formula & symmetry & method & enthalpy of formation [eV/atom] \\
\hline
CsPb(HF2)3 & No. 148 & r²SCAN & -2.16 \\
BaCa2Al9 & No. 166 & r²SCAN & -0.26 \\
Li2CoSnO4 & No. 5 & r²SCAN+U & -1.90 \\
Hf2ZrPd9 & P4/mmm & r²SCAN & -0.85 \\
C9H7NO4 & P21 & r²SCAN+rVV10 & -0.23 \\
PtCuAgAu & No. 99 & r²SCAN & -0.09 \\
Cr3Fe & No. 10 & r²SCAN & 0.20 \\
Mg2CrI6 & C2/m & r²SCAN+U+rVV10 & -1.00 \\